TeClF5 in P1, #1 by r2SCAN+rVV10 => hole effective mass in the heaviest direction 40.34 m_0, VB1–VB2 splitting at the VBM 0.14 eV, minimum interband spacing to the next-higher band over near-edge electron states 4.95 eV, minimum energy spacing between the highest and second-highest valence bands near the band edge 0.01 eV
YBiO2Cl2 in P4/nmm, #129 by r2SCAN+D4 (remark: or more) => hole effective mass in the heaviest direction 50 m_0